Task: estimate the HSE06 result for a substitutional Ge impurity at the Al site (GeAl) in intermetallic ScFe2Al4 (I4/mmm) (1-in-16 replacement).
Answer: substitution energy 0.13 eV

Q: What does r2SCAN give for a substitutional C impurity at the N site (CN) (site 1 of 6) in Sc4InAlN6 (scandium indium aluminum nitride) (P3m1) (1-in-24 replacement)?
A: The substitution energy is 4.16 eV.

Q: What does MACE-MPA-0 (machine-learned potential) give for a substitutional Se impurity at the S site (SeS) (site 1 of 6) in NbWMoS6 (niobium tungsten molybdenum sulfide) (P3m1) (1-in-24 replacement) (remark: doubtful: it includes the strain energy of another functional's geometry)?
A: The substitution energy is 0.24 eV.

Q: What does optB86b-vdW give for Cd substituting for Li in LiNi2P2 (I4/mmm) (1 in 5) (remark: doubtful: it includes the strain energy of another functional's geometry)?
A: The substitution energy is 1.70 eV.

Task: estimate the PBEsol result for Re substituting for Ta in Ta2GaC MAX phase (P63/mmc) (1 in 16).
Answer: substitution energy 1.72 eV

Task: estimate the r2SCAN result for a substitutional Sn impurity at the Al site (SnAl) (12-fold site) in G-phase Ti6Ni7Al16 (1-in-16 replacement).
Answer: substitution energy 1.31 eV

Q: What does HSE06 give for a substitutional Sn impurity at the Si site (SnSi) in Sc3CuZn3Si2 (scandium copper zinc silicide) (P31m) (1-in-6 replacement)?
A: The substitution energy is 0.75 eV.

Q: What does r2SCAN-L give for a substitutional Zn impurity at the Nb site (ZnNb) in cubic BaNbO3 (1-in-8 replacement) (remark: doubtful: it includes the strain energy of another functional's geometry)?
A: The substitution energy is 1.88 eV.

Q: What does PET-OMat-S (machine-learned potential) give for a substitutional Bi impurity at the Sb site (BiSb) in CdAlSbSe (R3m) (1-in-16 replacement)?
A: The substitution energy is 0.49 eV.

Task: estimate the LDA result for a Bi atom occupying an Al lattice site (site 1 of 2) in Al<sub>4</sub>Zr<sub>2</sub>C<sub>5</sub> (R-3m) (site fraction 1/12) (remark: doubtful: it includes the strain energy of another functional's geometry).
Answer: substitution energy 4.17 eV

Task: estimate the HSE06 result for a substitutional Na impurity at the Li site (NaLi) (site 1 of 2) in Li2PbGeCl6 (R3) (1-in-6 replacement) (remark: doubtful: it includes the strain energy of another functional's geometry).
Answer: substitution energy 0.01 eV

Task: estimate the PET-OMat-S (machine-learned potential) result for a substitutional Li impurity at the Zn site (LiZn) (site 2 of 3) in intermetallic Ba2Zn4In3Sn (P-4m2) (1-in-16 replacement).
Answer: substitution energy -0.08 eV

Q: What does BEEF-vdW give for a substitutional vanadium impurity at the Si site in ditantalum silicide (Ta2Si) (I4/mcm) (1-in-8 replacement)?
A: The substitution energy is 2.08 eV.

Q: What does HSE06 give for Pb substituting for Ga in Na3GaF6 (R-3) (1 in 4) (remark: doubtful: it includes the strain energy of another functional's geometry)?
A: The substitution energy is 4.15 eV.

Q: What does r2SCAN give for a substitutional Hf impurity at the Bi site (HfBi) in Na2InBiI6 (sodium indium bismuth iodide) (R3) (1-in-4 replacement)?
A: The substitution energy is -1.14 eV.

Q: What does r2SCAN give for a substitutional Cd impurity at the Ca site (CdCa) in CaRhGe3 (calcium rhodium germanide) (I4mm) (1-in-5 replacement)?
A: The substitution energy is 3.05 eV.

Q: What does PET-MAD-S 1.6 (machine-learned potential) give for Sr substituting for Cd in chalcopyrite CdSiAs2 (I-42d) (1 in 8)?
A: The substitution energy is -0.67 eV.

Q: What does HSE06 give for a substitutional Sn impurity at the Si site (SnSi) (9-fold site) in ZrNiAl-type ScRuSi (1-in-9 replacement)?
A: The substitution energy is 1.23 eV.

Task: estimate the r2SCAN+rVV10 result for a substitutional Fe impurity at the Cu site (FeCu) in CuMnBr6 (copper manganese bromide) (C2/m) (1-in-4 replacement) (remark: doubtful).
Answer: substitution energy -1.38 eV

Q: What does MACE-MPA-0 (machine-learned potential) give for a substitutional vanadium impurity at the Hg site in cinnabar mercury(II) telluride (1-in-12 replacement)?
A: The substitution energy is 0.42 eV.

Q: What does AM05 give for a substitutional Pb impurity at the Cu site (PbCu) (site 2 of 3) in Cu2GaAlO4 (copper gallium aluminum oxide) (Imm2) (1-in-8 replacement) (remark: doubtful: it includes the strain energy of another functional's geometry)?
A: The substitution energy is 1.26 eV.

Q: What does LDA give for a substitutional Ge impurity at the Al site (GeAl) (next to 3 P and 1 Sb) in Al5PAsSb3 (R3m) (1-in-20 replacement) (remark: doubtful: it includes the strain energy of another functional's geometry)?
A: The substitution energy is 1.48 eV.

Task: estimate the PBEsol result for a substitutional Se impurity at the P site (SeP) in a sheet of LiAlP2S6 (1-in-8 replacement).
Answer: substitution energy 3.08 eV

Q: What does vdW-DF-cx give for a substitutional As impurity at the N site (AsN) (site 1 of 4) in ordered Sc0.125In0.875N (C2/m) (1-in-16 replacement) (remark: doubtful: it includes the strain energy of another functional's geometry)?
A: The substitution energy is 3.22 eV.

Q: What does SCAN+rVV10 give for a substitutional Br impurity at the S site (BrS) in Cu2ZnSnSSe3 (P1) (1-in-4 replacement) (remark: doubtful: it includes the strain energy of another functional's geometry)?
A: The substitution energy is 0.67 eV.

Q: What does HSE06 give for a substitutional Ba impurity at the Sr site (BaSr) (12-fold site) in Sr3Pt4Ge2 (strontium platinum germanide) (C2/m) (1-in-9 replacement)?
A: The substitution energy is 0.05 eV.

Q: What does HSE06 give for a substitutional Al impurity at the Ge site (AlGe) in FeB-type zirconium monogermanide (1-in-16 replacement)?
A: The substitution energy is 0.37 eV.

Task: estimate the SG4 result for a substitutional Li impurity at the Ga site (LiGa) (5-fold site) in intermetallic SrPtGa3 (C2/c) (1-in-18 replacement) (remark: doubtful: it includes the strain energy of another functional's geometry).
Answer: substitution energy 0.83 eV

Task: estimate the PBEsol result for Se substituting for N (site 2 of 2) in orthorhombic BeSiN2 (Pna21) (1 in 32) (remark: doubtful: the cell isn't fully relaxed).
Answer: substitution energy 6.90 eV

Q: What does r2SCAN+rVV10 give for a substitutional Mn impurity at the Ir site (MnIr) (site 1 of 3) in intermetallic MgSc6Ir5 (C2/m) (1-in-10 replacement)?
A: The substitution energy is 3.08 eV.

Q: What does PBEsol give for Cs substituting for Rb (site 3 of 3) in Rb3KZn2Ge2 (Pm) (1 in 12)?
A: The substitution energy is -0.04 eV.

Task: estimate the r2SCAN result for a substitutional Mn impurity at the vanadium site (Mn_V) in intermetallic VPd2Cu (Fmmm) (1-in-8 replacement).
Answer: substitution energy -0.29 eV